{"compound": "a-SiO2 with an OH site density of 4.1 sites/nm²", "system": "tetrakis(dimethylamido)hafnium adsorbed on a full inhibitor layer of CF3COOH (bound by CF3COOH + OH* → C2O2F3* + H2O; 3.4 per nm²), surface cell area 1.45 nm²", "method": "r2SCAN+rVV10", "remark": "not checked against measurements; one patch of a glass that a learned potential made; the slab has a lower form", "adsorption energy for molecular (undissociated) adsorption, negative if favourable [eV]": -0.67}
{"compound": "a-HfO2 with an OH site density of 6.7 sites/nm²", "system": "tricarbonyl(trimethylenemethane)ruthenium adsorbed on a full inhibitor layer of bis(dimethylamino)dimethylsilane (bound by SiMe2(NMe2)2 + H* → SiC4H12N* + C2H7N; 1.7 per nm²), less one molecule per cell,, surface cell area 1.19 nm²", "method": "r2SCAN+rVV10", "remark": "not checked against measurements; one patch of a glass that a learned potential made", "adsorption energy for molecular (undissociated) adsorption, negative if favourable [eV]": -0.92}
{"compound": "bare (0001) face of ruthenium", "system": "trichloro(cyclopentadienyl)hafnium adsorbed on a full inhibitor layer of bis(dimethylamino)dimethylsilane (bound by SiMe2(NMe2)2 → SiC6H17N2* + ½ H2; 1.9 per nm²), surface cell area 1.57 nm²", "method": "rev-vdW-DF2//r2SCAN+rVV10", "remark": "not checked against measurements", "adsorption energy for molecular (undissociated) adsorption, negative if favourable [eV]": -0.52}
{"compound": "bare TiN(100) surface", "system": "HCOOH adsorbed, surface cell area 1.16 nm²", "method": "rev-vdW-DF2//r2SCAN+rVV10", "remark": "not checked against measurements", "adsorption energy for molecular (undissociated) adsorption, negative if favourable [eV]": -1.00}
{"compound": "bare (110) face of tungsten", "system": "HfI4 adsorbed on a full inhibitor layer of butanal (bound by butanal → C4H7O* + ½ H2; 4.0 per nm²), surface cell area 1.48 nm²", "method": "r2SCAN+rVV10", "remark": "not checked against measurements", "adsorption energy for molecular (undissociated) adsorption, negative if favourable [eV]": -0.40}
{"compound": "clean NiSi(010) (Pnma setting, b the shortest axis)", "system": "tricarbonyl(trimethylenemethane)ruthenium adsorbed on a full inhibitor layer of aniline (bound by aniline → C6H6N* + H*; 2.7 per nm²), less one molecule per cell,, surface cell area 1.13 nm²", "method": "r2SCAN+rVV10", "remark": "not checked against measurements; the slab has a lower form", "adsorption energy for molecular (undissociated) adsorption, negative if favourable [eV]": -0.86}
{"compound": "a-Si3N4 (F: 4.3 nm⁻², NH: 4.3 nm⁻²)", "system": "(dimethylamino)trimethylsilane adsorbed, surface cell area 1.16 nm²", "method": "rev-vdW-DF2//r2SCAN+rVV10", "remark": "not checked against measurements; one patch of a glass that a learned potential made; the slab has a lower form", "adsorption energy for molecular (undissociated) adsorption, negative if favourable [eV]": -0.70}
{"compound": "a-Al2O3 with an OH site density of 7.2 sites/nm²", "system": "MoCl5 adsorbed on a full inhibitor layer of butanoic acid (bound by nPrCOOH + OH* → C4H7O2* + H2O; 4.5 per nm²), less one molecule per cell,, surface cell area 1.11 nm²", "method": "HSE06-D3(BJ)//r2SCAN+rVV10", "remark": "not checked against measurements; one patch of a glass that a learned potential made; the reference layer relaxed to a lower form; the slab has a lower form", "adsorption energy for molecular (undissociated) adsorption, negative if favourable [eV]": -1.47}
{"compound": "bare Co(0001)", "system": "tetrakis(dimethylamido)hafnium adsorbed on a full inhibitor layer of acetic acid (bound by AcOH → C2H3O2* + ½ H2; 6.8 per nm²), 1.47 nm² cell", "method": "r2SCAN+rVV10", "remark": "not checked against measurements", "adsorption energy for molecular (undissociated) adsorption, negative if favourable [eV]": -0.47}
{"compound": "bare Cu(111)", "system": "trimethylaluminium adsorbed on a full inhibitor layer of butanethiol (bound by BuSH → C4H9S* + ½ H2; 6.1 per nm²), 1.48 nm² cell", "method": "rev-vdW-DF2//r2SCAN+rVV10", "remark": "not checked against measurements", "adsorption energy for molecular (undissociated) adsorption, negative if favourable [eV]": -0.31}
{"compound": "bare (110) face of molybdenum", "system": "(diethylamino)trimethylsilane adsorbed, surface cell area 1.12 nm²", "method": "rev-vdW-DF2//r2SCAN+rVV10", "remark": "this method missed its lab check on desorption", "adsorption energy for molecular (undissociated) adsorption, negative if favourable [eV]": -0.95}